Simulation summary

Compound	Symmetry	System	Method	Remark	Result
a-InGaZnO (In:Ga:Zn = 3:1:2)	-	O atom (bonded to 2 In and 1 Zn; 3.19 Å from the defect) at an O vacancy holding one H (charge -1; as H on metal; the missing O was bonded to 1 In and 3 Zn; nearest metals Zn at 1.7 Å, Zn at 1.9 Å, In at 2.0 Å, Zn at 2.1 Å and Zn at 3.3 Å)	DFT (r2SCAN)	such values missed their lab check; a learned potential made the glass; it may ionize in a larger cell; metals trap two of the electrons, and in HSE06 such forms are almost never as stable as charge +1	¹⁷O NMR quadrupolar coupling parameter C_Q 5.48 MHz; EFG asymmetry parameter η 0.34
zinc-blende GaAs	F-43m	B on Ga's site next to a vacancy of As, net spin 1 μB at charge 0 and 0 μB at charge -1, in a metastable form at charge 0	DFT (r2SCAN)	the same atoms are lower as another defect; the pair isn't bound at some charges	mass-weighted displacement ΔQ between charge states 0 and -1 8.13 amu^½ Å; largest atomic displacement between the 0 and -1 charge states 0.70 Å
aqueous-phase Si-Si bond-breaking reaction of HF₂⁻ with SiH₂-SiH₂ in cyclic SiH₂(SiH₂)₅ (a model compound for amorphous Si)	-	1 M etchant, 3 more waters treated explicitly, associative channel	LC-ωPBE-D3(BJ)/SMD//B3LYP-D4	this method missed its lab check; no saddle was found, so a constrained structure stands in for it	Gibbs energy change from the separated reactants to transition state 2 (Si–Si bond scission) at 25 °C 114.5 kJ/mol
initially clean Ir(100) after adsorption of 3.4 F atoms per nm²	-	1.18 nm^2 surface supercell	r2SCAN+rVV10	-	average Bader charge on added F atoms coordinated to 2 Ir -0.59 e; mean F-Ir bond length for added F bonded to 2 Ir 2.089 Å